| formula | case | functional | remark | result |
|---|---|---|---|---|
| gaseous ZrCl3(O2CH)⁻ | doublet, anion of: trichloro(formato)zirconium | ωB97X-D3(BJ) | - | maximum Hirshfeld spin population on a single Cl atom 0.07; Hirshfeld spin population on the formato ligand 0.09 |
| HfO2(-111) (monoclinic, clean surface) | Mo atom (in ClMoO2; bonded to 2 O and Cl, and to 2 O of the surface) of the adsorbed product of the step MoO2Cl2 → MoO2Cl* + Cl*, at a coverage of 0.76/nm² | r2SCAN+rVV10 | the product may have lower forms | shortest Mo–O bond length 1.72 angstrom; longest Mo–O bond 1.76 angstrom; Mo-Cl bond distance 2.25 angstrom; shortest Mo–O_surf bond distance 1.84 angstrom; longest Mo–O bond length to the surface 2.24 angstrom; vertical position with respect to the top non-H surface atom prior to adsorption 1.0 angstrom |